First-principles data

- monoclinic ordered CdS₀.₅Se₀.₅ [Cm], ε_biax = -1% in the (100) plane: DFT-PBE CBM effective mass 0.09 m0